Calculated properties

* HfZrNbS6 (space group P3m1, trigonal): PBE+D3(BJ) near-Fermi-level density of states (DOS, window half-width ≈ 0.4 eV) 0.269 states/eV per atom